Calculated properties

HSE run on orthorhombic ordered Cs₀.₇₅K₀.₂₅Cl (Cmmm), neutral Cs-on-K antisite (CsK), 32-atom simulation cell, with respect to the elemental phases (remark: doubtful: it includes the strain energy of another functional's geometry) finished: ΔE_f = -0.09 eV
HSE run on 2H-niobium disulfide, Br substituting for S (BrS), 2.78% Br-doped (remark: doubtful: the cells may differ in a second way, such as a distortion that only some of them made, so their differences needn't come from the stated change) finished: electronic density of states near the Fermi level (within about 0.4 eV) = 0.448 states/eV per atom